Calculated properties

Task: estimate the DD-RSH-CAM result for a La_Zn center in zinc-blende ZnSe (F-43m).
Answer: La–Se nearest-neighbour bond length for charge +1 2.77 Å and off-center displacement of La (charge state +1) 1.07 Å

Q: What does DD-RSH-CAM give for La on Ge's site in cristobalite-like GeSe2 (I-42d)?
A: The La–Se nearest-neighbour bond length for charge +1 is 2.84 Å, the off-center displacement of La (charge state +1) is 2.19 Å, the La–Se nearest-neighbour bond length for charge 0 is 2.82 Å, the off-center displacement of La (charge state 0) is 1.69 Å, the La–Se nearest-neighbour bond length for charge -1 is 2.83 Å and the off-center displacement of La (charge state -1) is 1.14 Å.

Q: What does r²SCAN+rVV10 give for a La_Cd center in wurtzite cadmium(II) selenide (P6_3mc)?
A: The La–Se nearest-neighbour bond length for charge +1 is 2.84 Å and the off-center displacement of La (charge state +1) is 0.48 Å.

Task: estimate the r²SCAN+rVV10 result for a La_Mo center in 2H-molybdenum(IV) selenide.
Answer: La–Se nearest-neighbour bond length for charge 0 2.80 Å, off-center displacement of La (charge state 0) 0.02 Å, La–Se nearest-neighbour bond length for charge -2 2.79 Å and off-center displacement of La (charge state -2) 0.01 Å